With GGA-PBEsol, we obtain for Li4H4SeSO10 (space group P1) an energy of mixing from Li2H2SeO5 and Li2H2SO5 in the P21 structure of 0.739 meV/atom.